the tetragonal Ru$_3$RhAl$_4$(100) surface [I4/mmm] (8.4 Å film) was studied in r2SCAN+D3(BJ), where its density of electronic states g(E) within roughly 0.2 eV on either side of the Fermi level equals 0.661 states/eV per atom.

trigonal Sc$_3$RuPt$_2$ [P$\bar{3}$m1] was studied in DFT (r2SCAN), where its density of electronic states g(E) within roughly 0.2 eV on either side of the Fermi level equals 0.571 states/eV per atom.

Within DFT (r2SCAN), the hexagonal Zr$_6$AlAs$_2$(10$\bar{1}$0) surface [P$\bar{6}$2m] (6.3 Å film) is found to have a density of electronic states g(E) within roughly 0.2 eV on either side of the Fermi level of 1.279 states/eV per atom.

Within AM05, tetragonal Au$_2$Cu$_3$ [I4/mmm] is found to have a density of electronic states g(E) within roughly 0.2 eV on either side of the Fermi level of 0.297 states/eV per atom.

EuGa [C2/m] was studied in BEEF-vdW, where its density of electronic states g(E) within roughly 0.2 eV on either side of the Fermi level equals 0.967 states/eV per atom, its spin polarisation of the electronic states near the Fermi level equals 47.39 % and its largest atomic spin magnetic moment equals 6.611 Bohr magnetons.

the tetragonal LaCuCoP$_2$(100) surface [I$\bar{4}$m2] (5.9 Å film) was studied in DFT (PBEsol), where its density of electronic states g(E) within roughly 0.2 eV on either side of the Fermi level equals 0.700 states/eV per atom, its spin polarisation of the electronic states near the Fermi level equals -1.56 % and its largest atomic spin magnetic moment equals 0.722 Bohr magnetons.

Within WC, the orthorhombic YWC$_2$(110) surface [Pnma] (4.3 Å film) is found to have a density of electronic states g(E) within roughly 0.2 eV on either side of the Fermi level of 0.304 states/eV per atom.

tetragonal BaAg$_2$BSe$_4$ [I$\bar{4}$2m] was studied in DFT (PBEsol), where its density of electronic states g(E) within roughly 0.2 eV on either side of the Fermi level equals 0.395 states/eV per atom.

Within hybrid DFT (HSE06), the tetragonal Nb$_6$MoCr(100) surface [I4/mmm] (11.3 Å film) (remark: doubtful: the cells may be in different spin or electronic states, so their differences needn't come from the stated change) is found to have a density of electronic states g(E) within roughly 0.2 eV on either side of the Fermi level of 0.821 states/eV per atom.

Within DFT (r2SCAN), the orthorhombic MgAg$_2$TeSe$_4$(110) surface [Imma] (13.9 Å film) is found to have a density of electronic states g(E) within roughly 0.2 eV on either side of the Fermi level of 0.358 states/eV per atom.

Within DFT (r2SCAN), the (010) surface of Ba3Ag2Sn2 [C2/m] (7.4 Å film) is found to have a density of electronic states g(E) within roughly 0.2 eV on either side of the Fermi level of 0.643 states/eV per atom.

the tetragonal Rh$_4$Ni$_3$Ge(100) surface [I4/mmm] (5.7 Å film) was studied in vdW-DF-C09, where its density of electronic states g(E) within roughly 0.2 eV on either side of the Fermi level equals 1.741 states/eV per atom, its spin polarisation of the electronic states near the Fermi level equals -16.72 % and its largest atomic spin magnetic moment equals 0.555 Bohr magnetons.

the monoclinic Sn$_5$HgSe$_6$(010) surface [C2/m] (6.3 Å film) was studied in optPBE-vdW, where its density of electronic states g(E) within roughly 0.2 eV on either side of the Fermi level equals 0.303 states/eV per atom.

Within DFT (r2SCAN), the monoclinic FePdSb$_4$(010) surface [P2$_1$/c] (9.5 Å film) (remark: doubtful: the cells may differ in a second way, such as a distortion that only some of them made, so their differences needn't come from the stated change) is found to have a density of electronic states g(E) within roughly 0.2 eV on either side of the Fermi level of 0.555 states/eV per atom.

Within DFT (PBEsol), the monoclinic Ti$_3$Rh$_2$Pt$_2$(001) surface [C2/m] (12.6 Å film) is found to have a density of electronic states g(E) within roughly 0.2 eV on either side of the Fermi level of 0.834 states/eV per atom.

Within DFT (PBEsol), tetragonal LaCoNiAs$_2$ [I$\bar{4}$m2] is found to have a density of electronic states g(E) within roughly 0.2 eV on either side of the Fermi level of 0.909 states/eV per atom, a spin polarisation of the electronic states near the Fermi level of -42.38 %, a G$_{VRH}$ of 43.33 GPa, a polycrystalline Young's modulus (Hill) of 115.2 GPa, a single-crystal elastic constant C11 of 217.7 GPa and a single-crystal elastic constant C12 of 64.11 GPa.